Computed values

When a Br atom (bonded to H, and to Al of the surface; donating an H bond to F) of intact adsorbed HBr on amorphous Al2O3 with 7.2 F atoms/nm² (adsorbed at a surface density of 0.90 × 10¹⁴ per cm²) is calculated with PBEsol ΔSCF on r2SCAN+rVV10 geometries (remark: its lab check passed, but had no case like this; one small patch, and a learned potential made the glass; the surface is metastable, as it has a lower form; a bond of the surface opens), the BE(Br 3d5/2) relative to E_vac of the surface prior to adsorption (single-line experimental calibration) is 76.99 eV. We ran RPBE ΔSCF on r2SCAN+rVV10 geometries on a Br atom (bonded to H, and to Ir of the surface; donating an H bond to O) of intact adsorbed HBr on (111) surface of iridium with 25% of its fcc hollows occupied by oxygen in a 2×2 superstructure (adsorbed at a surface density of 0.98 × 10¹⁴ per cm²) (remark: at best metastable, as a reacted form is lower) and found that its Br 3d5/2 XPS peak position on a Fermi-referenced binding-energy scale calibrated with one measured line is 70.29 eV.